P substituted at the W position in non-crystalline W$_4$N, mean of the per-site values; RPBE on r2SCAN geometries (remark: not checked against measurements; a learned potential made the glass); E$_f$ of the substitutional defect relative to bulk P and bulk W: -0.35 eV
zinc and titanium co-doped AlN, hexagonal BN-like polymorph with planarity enforced, 8.33% and 8.33% of cation sites respectively, in-plane cell vectors of the wurtzite phase's (0001) plane scaled by +2% biaxial strain, one special quasi-random Al$_{40}$Zn$_4$Ti$_4$N$_{48}$ cell; r²SCAN (remark: not checked against measurements); ΔE vs. wurtzite film: 229.6 meV per formula unit
h-BN, pair made of a missing B atom and a Si atom occupying a B lattice site, at the measured lattice, charge -2, atom: B with 4 N at 1.54 to 1.63 Å, 2.9 Å from the defect; r2SCAN ΔSCF (remark: such values missed their lab check, which had only other elements); E$_B$(B 1s) − E$_B$(B 1s, perfect crystal): -1.60 eV; initial-state contribution to the B 1s core-level shift relative to the perfect crystal: -1.55 eV; ΔE$_B$(B 1s) due to final-state effects (vs. the pristine host): -0.05 eV
Si–N bond cleavage by aqueous H$_2$F$_3$⁻ in the silicon nitride cluster model Si(NHSiH$_3$)$_2$(NH$_2$)-NHSiH$_3$, with 3 extra explicit water molecules and 1 M etchant, via an associative route; LC-ωPBE-D3(BJ)/SMD//B3LYP-D4 (remark: this method missed its lab check); ΔG$_{RC}$ relative to isolated reactants (T = 25 °C): -6.7 kJ/mol; activation free energy from the separated reactants to the first transition state (Si–F bond formation) at 25 °C: 29.7 kJ/mol; ΔG for forming the first intermediate, an adduct, from the separate reactants at 25 °C: -37.3 kJ/mol; free energy at 25 °C of the second activated complex (2 hydrogen transfers) relative to the sum of the individual reactant free energies: -6.1 kJ/mol; second-intermediate free energy referenced to the free reactants (adduct, 25 °C): -22.3 kJ/mol; Gibbs free energy of the third intermediate (adduct) relative to the separated reactants at 25 °C: -22.0 kJ/mol
RuOF4* dissociation to RuF4* + O* on Al/Ru(0001) with 13.8 Al atoms/nm², slab cell with a surface area of 1.02 nm²; r2SCAN+rVV10//rev-vdW-DF2 (remark: the same calculation in rev-vdW-DF2 missed its lab check on clean surfaces' barriers; an adsorbed state may be short-lived; it may split as it lands; no saddle, as the path falls straight to the products; further bonds break past the saddle; the top lies below the separated reactants or products); activation energy along the proposed path, from the adsorbed reactant: -0.16 eV
diffusion of the interstitial C along the coincidence interface of Al-terminated θ-CuAl2(001) with Ta-terminated WC-type TaN(0001), surface cell ratio 3:15, misorientation 15°, ε1 = 0.1% and ε2 = -3.7% in TaN; r²SCAN (remark: this method missed its lab check; an idealized interface; some host atoms leave their sites in the lowest form); activation energy for migration along [010]: 1.35 eV; activation energy for migration along [$\bar{1}$00]: 1.35 eV; migration barrier along the easiest direction, referenced to bulk: 0.50 eV; migration barrier in the easiest direction minus the bulk's, plus the segregation energy: -0.01 eV
an extra Pd atom in amorphous Zr41Si11N48, relaxed from the largest voids, mean over sites; RPBE on r2SCAN geometries (remark: not checked against measurements; a learned potential made the glass); insertion energy relative to bulk Pd: -0.01 eV
Pca2_1 ZrO$_2$ (100) slab in vacuum (4 cation layers), polarization along c, H$_2$O adsorbed on both sides, 2 per side per 26 Å² surface cell; HSE06 on r2SCAN+rVV10 geometries (remark: the same calculation in r2SCAN+rVV10 missed its lab check; the bare film is only metastable); [E(slab + n H$_2$O) − E(bare slab) − n E(H$_2$O)]/n: -1.418 eV
anatase TiO$_2$, Sc atom occupying a Ti lattice site, net magnetization 1 μB (q = 0), 0 μB (q = -1); r²SCAN (remark: the same atoms are lower as another defect); mass-weighted displacement ΔQ between charge states 0 and -1: 2.14 amu^½ Å; maximum atomic displacement between charge states 0 and -1: 0.17 angstrom
clean CoSi$_2$(111) surface with Si–Co–Si trilayer termination, N atom (bonded to H, N and C) of intact adsorbed benzotriazole, adsorbate coverage of 0.91 per nm²; PBEsol ΔSCF on r2SCAN+rVV10 geometries (remark: not checked against measurements); core-level N 1s binding-energy shift (relative to N bonded to H, C and N in gaseous benzotriazole, after adding the adsorbate-free surface's work function): -0.53 eV
amorphous In-Ga-Zn oxide (In:Ga:Zn = 3:2:1), Ga atom (bonded to 4 O; to 5 O without the defect; 2.38 Å from the defect) at an O vacancy holding one H (charge +1; as H on metal; the missing O was bonded to 3 In and 1 Ga; nearest metals In at 2.1 Å, In at 2.3 Å, In at 2.3 Å, Ga at 2.4 Å and Ga at 3.7 Å); r²SCAN (remark: such values missed their lab check; a learned potential made the glass); ⁷¹Ga quadrupolar coupling constant C_Q: 20.1 MHz; quadrupolar asymmetry: 0.52
(2×1) Ge(100) with one hydrogen atom chemisorbed on each atom of the surface dimers, etch step F2(g) → 2 F (together on a further Ge), with the surface's Ge-Ge parted (the first reaction of F2 near the Ge-Ge dimer bond of (*Ge)2(*GeH)GeF), 1.28 nm² surface cell; HSE06-D3(BJ)//r2SCAN+rVV10 (remark: not checked against measurements; a state is metallic, and so sensitive to the k-mesh; a state may be no true minimum; a structure isn't fully relaxed; its electronic state is in doubt); E$_{ads}$ of the reactant (negative if bound): -0.03 eV
HCHO(ads) → CH$_2$(ads) + O(ads) on Mo(110) at a C$_6$H$_6$ precoverage of 1.7 nm⁻², surface cell area 1.75 nm²; rev-vdW-DF2 (remark: not checked against measurements); energy of reaction with all species adsorbed separately: -1.60 eV
Si(110):F (1 F per top Si), etch step (*Si)(*SiF)2SiF + HCl(g) → (*Si)(*SiF)SiClF + *SiHF (HCl breaking the Si-Si chain bond), 1.25 nm² surface cell; transition-state theory on HSE06-D3(BJ)//r2SCAN+rVV10 with a CCSD(T) cluster correction (remark: r2SCAN+rVV10 missed its lab check on barriers); log10(r/s⁻¹) for barrier crossing per vacant site from the gas at 1 Torr and 25 °C: -32.4; log10(r/s⁻¹) for barrier crossing per vacant site from the gas at 1 Torr and 250 °C: -17.3; log10(r/s⁻¹) for barrier crossing per vacant site from the gas at 1 Torr and 600 °C: -9.1; log10(k/s⁻¹) for barrier crossing from the adsorbed state at 25 °C: -25.5
N vacancy near the interface of pseudomorphic Al$_{0.5}$Ga$_{0.5}$N on GaN(0001), 6.0 Å inside Al$_{0.5}$Ga$_{0.5}$N, measured from interface 1 with the Ga-polar (0001) face of GaN, bonded to 2 Al and 2 Ga; HSE06 (remark: one site in one model; one charge is only metastable; this method missed its lab check); vertical trap level above E$_V$ of GaN, charge state +1 → 0: 3.98 eV; E$_{rel}$ (q: +1 → 0, after the vertical transition): 0.61 eV; vertical trap level above E$_V$ of GaN, charge state 0 → +1: 2.63 eV; E$_{rel}$ (q: 0 → +1, after the vertical transition): 0.74 eV; mass-weighted displacement ΔQ between charge states +1 and 0: 2.3 amu^½ Å
amorphous Ga$_2$O$_3$ (a-Ga$_2$O$_3$), O atom (neighbours Ga at 1.81 Å (which has 4 O), Ga at 1.82 Å (4 O), Ga at 1.92 Å (3 O); 3.01 Å from the defect) at an O vacancy (charge 0; the missing O was bonded to 3 Ga; nearest metals Ga at 1.6 Å, Ga at 1.6 Å, Ga at 2.7 Å, Ga at 3.1 Å and Ga at 3.6 Å); r2SCAN with a full core hole (remark: such values missed their lab check; a learned potential made the glass); O K-edge absorption onset shift relative to the same atom without the defect: -0.47 eV; defect-induced shift of the same atom's O K-edge absorption centroid: 0.14 eV
wurtzite AlN (space group P63mc), Ca on Al's site next to Zr on Al's site, charge -1, spin 1/2, about Cs symmetry, nucleus: Zr with 5 N at 2.07 to 2.73 Å, part of the defect and with the most spin; DD-PBE0 on HSE06 geometries; Voronoi spin population of the atom: 0.535 electrons
complex-formation step [Cd(CH$_2$N$_5$)(H$_2$O)$_5$]⁺ + CH$_2$N$_5$⁻ → [Cd(CH$_2$N$_5$)$_2$(H$_2$O)$_4$] + H$_2$O in aqueous medium, ligand, in any protonation state: 5-aminotetrazolate; LC-ωPBE-D3(BJ)/SMD//B3LYP-D4 with no outer waters (remark: the same calculation in ωB97M-V/SMD missed its lab check; the method's mean absolute error on like measurements is 10.4 log units); common logarithm of the equilibrium binding constant at 25 °C: 4.5
Si$_{0.5}$Ge$_{0.5}$(100) surface with OH on the Si atom and H on the Ge atom of every dimer, on alternating sides of the dimer row, etch step (*GeH)(*Si)2Si(OH) + HF(g) + HF(g) → (*Si)2SiF(OH) + *GeH2 + HF(g) (HF breaking the Si-Ge dimer bond, with a second HF as the proton's relay), initial d(Si–O) = 1.66 Å, d(Si–Si) = 2.35 and 2.36 Å, d(Si–Ge) = 2.47 Å at the reacting Si, 2.47 Å bond cleaved, 1.22 nm² supercell; transition-state theory on HSE06-D3(BJ)//r2SCAN+rVV10 (remark: r2SCAN+rVV10 missed its lab check on barriers; a higher saddle may lie on the way; one random arrangement of the alloy); log10(k/s⁻¹) for barrier crossing from the adsorbed state at 25 °C: -14.5; log10(k/s⁻¹) for barrier crossing from the adsorbed state at 250 °C: -2.9; log10(k/s⁻¹) for barrier crossing from the adsorbed state at 600 °C: 3.4
α-SiO$_2$ (quartz) (10$\bar{1}$0) with 7.6 vicinal Si–OH per nm², etch step (*O)3Si(OH) + HF(g) + HF(g) → (*O)2SiF(OH) + *OH + HF(g) (HF breaking the Si-O back bond, with a second HF as the proton's relay), 1.31 nm² surface cell; rev-vdW-DF2//r2SCAN+rVV10 (remark: r2SCAN+rVV10 missed its lab check on barriers); activation energy E$_a$ with respect to the adsorbed reactant state: 1.81 eV; TS energy relative to isolated reactants: 0.71 eV; energy barrier for the reverse reaction, starting from an intermediate: 0.23 eV
orthorhombic Si1 Ti1 (space group Pnma), interstitial Ar, energetically preferred site, Ar surrounded by 3 Ti and 1 Si, off-site Si host atoms, with respect to gas-phase Ar; r²SCAN (remark: not checked against measurements; the small cell strains the interstitial, raising its energy); energy of solution ΔE$_{sol}$ (ZPE not included): 10.34 eV; ZPE-corrected solution energy: 10.40 eV
adsorbate-free Cu(111), Ga atom (bonded to 3 Cu of the surface) of reacted GaI3 (split into GaI (on Cu) and 2 × I (on Cu)), adsorbate coverage of 1.14 per nm²; PBEsol ΔSCF on r2SCAN+rVV10 geometries (remark: not checked against measurements; other products may be lower); XPS chemical shift of Ga 2p3/2 vs. Ga bonded to 3 I in GaI$_3$(g) (adsorbate-free surface work function added): -3.43 eV
zinc blende Zn$_{0.67}$Mg$_{0.33}$O doped with La on 4.17% of cation sites, charge-compensated by cation vacancies on 2.08% of cation sites, fully relaxed, single Zn$_{29}$Mg$_{16}$La$_2$O$_{48}$ SQS; r²SCAN (remark: not checked against measurements); unit-cell dimension a: 4.585 angstrom
intermediate of the gas-phase ligand exchange Ir(acac)(cod) + BCl3 → Ir(cod)Cl + BCl2OC(CH3)(CHC(CH3)(O)), singlet, with both the old and the new bonds; acac: acetylacetonate, cod: 1,5-cyclooctadiene; ωB97X-D3(BJ); B–O distance (bond formed in the reaction): 1.48 angstrom; Mayer bond order of the B–O bond formed in the reaction: 0.83